| Compound | Symmetry | Case | Theory | Remark | Result |
|---|---|---|---|---|---|
| intermetallic Au3Cu2 | P-3m1 | uniaxial strain ∥ [11-20]: +3.6% | PBEsol+D3(BJ) | doubtful | strain energy per atom -1.167 meV atom⁻¹ |
| cadmium nitride (Cd3N2) | C2/m | - | DFT (PBEsol) | - | density of states N(E) averaged over approximately E_F ± 0.4 eV 0.090 states/eV per atom |